DFT results

B2GP-PLYP-D3(BJ)//ωB97X-D3(BJ) gives the gas-phase dissociation ZnMe(hfac) → Zn(hfac) + CH3 (hfac: hexafluoroacetylacetonato) (remark: not checked against measurements) a bond strength (BDE, 0 K) of 3.09 eV.